{"compound": "monoclinic Pr3Si2O8Cl", "space_group": "C2/c, monoclinic", "method": "r2SCAN", "isochoric specific heat capacity (298 K) [kJ/(kg K)]": 0.397}
{"compound": "tetragonal NaZnAs", "space_group": "P4/nmm, tetragonal", "system": "conduction electrons", "method": "r2SCAN+SOC", "remark": "The undoped crystal's own electrons and holes change the coefficient by 10 μV/K or more up to 10¹⁸ per cm³ at 900 K, and the second set's often at heavier doping and lower temperature too. Those values hang on the gap, and on giving electrons and holes the same relaxation time. r2SCAN usually makes a gap too narrow", "S (600 K, doping 1e+18 cm⁻³) [uV/K]": -503, "S (600 K, doping 1e+19 cm⁻³) [uV/K]": -307, "S (600 K, doping 1e+20 cm⁻³) [uV/K]": -127}